Computed values

## Ga$_4$Ni (space group No. 139)
r2SCAN meta-GGA results
ρ: 6.71 g/cm3
energy relative to competing phases: 77 meV/atom
E$_{coh}$ per atom: 3.35 eV atom⁻¹
DOS at the Fermi level: 0.40 per eV per atom

## Zr$_2$La$_2$O$_5$S$_2$ (space group No. 139)
r2SCAN meta-GGA results
enthalpy of formation: -3.41 eV atom⁻¹

## La8Ni3CoO16 (space group C2/m)
r2SCAN meta-GGA results
volume per atom: 13.6 Å^3/atom

## CsZr18Si18Te18 (space group I4/mmm)
r2SCAN+rVV10 results
enthalpy of formation: -0.90 eV atom⁻¹